First-principles data

DFT-LDA gives a bilayer of boron phosphide on MoSSe (S-Mo-Se from the bottom) sliding from AbA Bc to AbA Ca stacking (sites lettered from the bottom, anions in capitals, strained to a common lattice) (remark: not checked against measurements) a lattice constant of 3.181 Å. DFT-LDA predicts that monolayer CuGaP₂Se₆ in the CuInP₂S₆ structure (relaxed from a polar start, dipole pointing up) (remark: not checked against measurements; another form is lower than the polar one) has a lattice constant of 6.213 Å, a thickness between its outer atomic planes of 3.36 Å, an out-of-plane 2D polarization (positive upward) of 2.93 pC/m and an electrostatic potential step (vacuum above minus below) of 0.330 V. DFT-LDA predicts that a bilayer of GaSe-type Ga2SeTe (Se-Ga-Ga-Te from the bottom) sliding from AbbA BaaB to AbbA CbbC stacking (sites lettered from the bottom, anions in capitals) (remark: not checked against measurements) has a lattice constant (fixed at the lone layer's) of 3.865 Å, a change in the electrostatic potential step (vacuum above minus below) of -38.2 mV, a switchable 2D polarization (half the magnitude of the change in the vertical dipole per area) of 0.169 pC/m, a sliding barrier (out of AbbA CbbC stacking) of 19.10 meV per unit cell, a sliding barrier per area (out of AbbA CbbC stacking) of 1.476 meV/Å² and a sliding barrier (out of AbbA BaaB stacking) of 16.47 meV per unit cell. optB86b-vdW gives a parallel bilayer of Bi2Se3 sliding from AbCaB CaBcA to AbCaB AbCaB stacking (sites lettered from the bottom, anions in capitals) (remark: not checked against measurements) a lattice constant (fixed at the lone layer's) of 4.131 Å.